According to r²SCAN + defect scattering theory, substitutional tungsten on the nickel site in Ni2Si in #62 (Ni (4c), 1NN: Si, 2.29 Å) (remark: not checked against measurements) has an orientationally averaged specific residual resistivity (dilute limit) of 35.2 μΩ cm per at.%, a residual resistivity increase per at.% of defects along [100], dilute limit of 29.0 μΩ cm per at.%, a Δρ0,b/c in the dilute limit of 36.0 μΩ cm per at.% and an out-of-plane (c-axis) residual resistivity per at.%, dilute limit of 40.4 μΩ cm per at.%. At the r²SCAN+rVV10 level, the reaction RuCp2 → Ru(C5H5)* + C5H5* (dissociative adsorption) on bare Rh(111) (0.99 nm² cell) (remark: crowded by its periodic images; r2SCAN+rVV10's magnetism here may be an artefact; the saddle covers only a later part of the step; the saddle may be that of another motion) shows a transition-state Bader charge of the reacting Rh atom of -0.13 e and a transition-state Bader charge of the reacting Ru atom of 0.51 e. According to ωB97M-V//ωB97X-D3(BJ), the gas-phase dissociative ionization e⁻ + TiCp(OMe)2 → TiCp(OMe) + OCH3⁺ (rearranged) + 2 e⁻ (remark: not checked against measurements) has a thermodynamic threshold (T = 0 K) of 11.50 eV. According to ωB97X-D3(BJ), gaseous α-terpinene⁺ (doublet, cation of: 1-isopropyl-4-methyl-1,3-cyclohexadiene) has a Hirshfeld spin pop. per CH group (max) of 0.13 and a Hirshfeld spin population of each CH2 fragment of 0.06. At the r²SCAN+rVV10 level, the ligand transfer F* + Al(CH3)3 → CH3* + AlF(CH3)2, which hands CH3 to a top Ga atom (originally bonded to 3 F and 2 O; already with 2 CH3 in place of as many F; already 2.8 Å from its original site) on fluorinated β-Ga2O3(010), θ(F) = 11.6 nm⁻² (1.37 nm² slab cell) (remark: not checked against measurements; a surface atom is also pulled from its site; other bonds change too; the surface is metastable, as it has a lower form) shows an energy of the separated products relative to the separated reactants of -0.07 eV and an E_des(product) of 1.41 eV. According to optB86b-vdW on r²SCAN geometries, Co migration by the vacancy mechanism in TiN in Fm-3m (on N's site, paired with a vacancy of N, rich limits set by the pure elements or spontaneous vacancies, ignoring other compounds) (remark: the same calculation in r2SCAN missed its lab check; diffusion in real samples may be far faster) has an activation energy for diffusion including vacancy formation in the titanium-rich limit of 2.58 eV and an activation energy for diffusion including vacancy formation in the nitrogen-rich limit of 5.10 eV. According to LC-ωPBE-D3(BJ)/SMD//B3LYP-D4 with no outer waters, the aqueous conversion of [Ga(HP2O7)(OH)(H2O)3]⁻ (octahedral, singlet, ligand bound by 2 phosphoryl O, protonated at phosphoryl O) to [Ga(H2P2O7)(OH)2(H2O)2]⁻ (octahedral, singlet, ligand bound by 2 phosphoryl O, protonated at phosphoryl O ×2) (balanced by liquid water; ligand, in any protonation state: pyrophosphate) (remark: not checked against measurements) has a standard Gibbs energy change at 25 °C of 2.5 kJ mol⁻¹. At the r²SCAN on HSE06 geometries level, a defect pair of substitutional phosphorus on the silicon site and a missing oxygen atom in quartz (SiO2) in #154 (charge 0, spin 1/2, about C1 symmetry, nucleus: O with 1 P at 1.60 Å and 1 Si at 1.63 Å, 3.13 Å from the atom with the most spin) shows an e²qQ/h for ¹⁷O of -7.17 MHz and a net unpaired spin inside the atomic Voronoi polyhedron of 0.014 electrons.